DFT results

[PBE] La2AuGe3Si3 (Amm2), at 1 GPa: atomic volume = 21.9 Å^3/atom
[PET-OMAD-S+D3(BJ) (machine-learned potential)] Sn4S7Se (R3m): Hill-averaged shear modulus G_H = 28.88 GPa, isotropic Young's modulus in the Voigt–Reuss–Hill (VRH) scheme = 70.79 GPa, stiffness matrix element C11 = 83.35 GPa, stiffness matrix element C12 = 22.93 GPa, stiffness matrix element C13 = 19.63 GPa, stiffness matrix element C33 = 96.57 GPa
[PBE] wurtzite InP (P6_3mc, no. 186): Hill-averaged shear modulus G_H = 30.94 GPa, isotropic Young's modulus in the Voigt–Reuss–Hill (VRH) scheme = 79.07 GPa, stiffness matrix element C11 = 104.3 GPa, stiffness matrix element C12 = 42.15 GPa, stiffness matrix element C13 = 30.48 GPa [lab value: InP (F-43m): shear modulus = 34 GPa, Young's modulus = 86 GPa]
[rev-vdW-DF2] GeSc4Te7 (P-3m1) (remark: doubtful): cell parameter along the c axis = 23.75 Å
[MACE-MPA-0 (machine-learned potential)] tetragonal Al3PAs2 (I-4m2, no. 119), at the lattice parameters of Ga3PAs2: stiffness matrix element C44 = 51.58 GPa, ν_H = 0.303, longitudinal wave speed c_L in a polycrystal = 6.492 km/s, S-wave velocity of the polycrystalline material = 3.448 km/s, Θ_D (elastic) = 405.3 K
[r2SCAN] hexagonal Ru9Rh (P-6m2, no. 187), -2% biaxial strain parallel to (0001): out-of-plane strain ε_⊥ for the (0001) orientation = 1.120 %
[PBE] Hf2V (P-3m1), +2% biaxial strain in the (0001) plane: computed E_g = 0.00 eV
[PBEsol+D3(BJ)-ATM] hexagonal ordered Ge0.5Si0.5C (P-6m2, no. 187), uniaxially strained by -1% along [0001]: lowest zone-center optical phonon frequency (negative if imaginary) = 53.14 cm⁻¹, average electronic part of the relative permittivity = 10.12, directionally averaged long-wavelength refractive index = 3.182
[LDA (VWN)] trigonal Ba3O2Se (P-3m1, no. 164): computed E_g^dir = 1.648 eV
[WC] CoCl2, ultrathin sheet, +2% uniaxial strain along the shortest lattice vector: E_vac − E_CBM = 6.10 eV
[HSE06@PBE] rhombohedral NaLiTaNbO6 (R3, no. 146): computed E_g^dir = 5.128 eV
[revPBE] tetragonal K5NI2 (P4/mmm, no. 123): ΔH_f = -0.58 eV/atom